According to DFT-HSE06, an Al vacancy near the interface of Si3N4 on polar Al0.25Ga0.75N surfaces (d = 5.8 Å from interface 1 on the Al0.25Ga0.75N side, metal-polar Al0.25Ga0.75N (0001) contacting Si3N4, 4×N coordination) (remark: one site in one model; this method missed its lab check) has a (0/-1) charge transition level above the VBM of Al0.25Ga0.75N of 1.50 eV, a (0/-1) charge transition level below the CBM of Al0.25Ga0.75N of 2.22 eV, a Fermi level above the amorphous Si3N4 VBM at which charge states 0 and -1 have equal formation energy of 0.67 eV, a thermodynamic transition level (0/-1), energy below the conduction band minimum of amorphous Si3N4 of 3.77 eV, a (-1/-2) charge transition level above the VBM of Al0.25Ga0.75N of 1.88 eV and a (-1/-2) charge transition level below the CBM of Al0.25Ga0.75N of 1.84 eV.
At the DFT-r2SCAN level, an Al vacancy near the interface of Al2O3 on Al0.25Ga0.75N(0001) (4.1 Å into the Al0.25Ga0.75N from interface 2, the N face, (000-1), of Al0.25Ga0.75N against Al2O3, at a site bonded to 4 N) (remark: one site in one model; a metastable level in HSE06; the defect moves or rebonds away from this site; a broken-symmetry spin state; the same calculation in HSE06 missed its lab check) shows a (+2/+1) charge transition level above the VBM of Al0.25Ga0.75N of 0.06 eV.
According to DFT-HSE06, a Ga dangling-bond site backed by three N and substituted with Ge, near the interface of SiO2 on the polar orientations of Al0.25Ga0.75N (0.5 Å from interface 1 on the Al0.25Ga0.75N side, metal-face Al0.25Ga0.75N(0001) in contact with SiO2) (remark: one site in one model; one charge is only metastable; includes a wider rearrangement of the stack; the carrier is trapped on other atoms nearby; this method missed its lab check) has a (0/-1) charge transition level above the VBM of Al0.25Ga0.75N of 3.94 eV.